Calculated properties

With r²SCAN, we obtain for Y4PtPS2 (P2/m) an absorption of a small sphere in water (400 to 700 nm) of 14 μm²/μm³ and an absorption of a small sphere in water (700 to 1350 nm) of 16 μm²/μm³. Calculations on Fe5Co2 (R-3m) with r²SCAN yield an absorption of a small sphere in water (400 to 700 nm) of 14 μm²/μm³ and an absorption of a small sphere in water (700 to 1350 nm) of 5.6 μm²/μm³. Calculations on Sr3PdAs4 (Immm) with r2SCAN+rVV10 yield an absorption of a small sphere in water (400 to 700 nm) of 9.3 μm²/μm³ and an absorption of a small sphere in water (700 to 1350 nm) of 3.0 μm²/μm³. Calculations on CuAg5Ga4 (C2/m) with r²SCAN yield an absorption of a small sphere in water (400 to 700 nm) of 10 μm²/μm³ and an absorption of a small sphere in water (700 to 1350 nm) of 2.3 μm²/μm³.